DFT results

- gas-phase dissociation BMe(NEt2)⁺ → B(NEt2) + CH3⁺: ωB97M-V//ωB97X-D3(BJ) (remark: not checked against measurements) dissociation energy at 0 K 7.29 eV
- Ge(100)-(2×1), with one H on each dimer atom, band of the symmetric Hf-Cl stretch of Cl bonded to Hf (one mode per cell) at the reacting site after the step Ge-H* + HfCl4 → Ge-HfCl3* + HCl, 1.3 nm² cell: r²SCAN+rVV10 (remark: not checked against measurements; this method's intensities are noisy on Si and Ge, and weak ones by twofold or more; the product may have lower forms) infrared intensity (per cell, field normal to the surface) 14 km/mol